a-SiO2 (4.1 OH/nm²), reaction O-[C4H12NSi]* + MoOCl4 → O-MoCl4(O[C4H12NSi])* at a full inhibitor layer of bis(dimethylamino)dimethylsilane (bound by SiMe2(NMe2)2 + H* → SiC4H12N* + C2H7N; 2.1 per nm²), supercell area of 1.45 nm² / rev-vdW-DF2//r2SCAN+rVV10 (remark: not checked against measurements; its electronic state is in doubt; one patch of a glass that a learned potential made; the adsorbed precursor is ionized, so this holds only at about one per cell; the slab has a lower form) / barrier height measured from the adsorbed state: 2.31 eV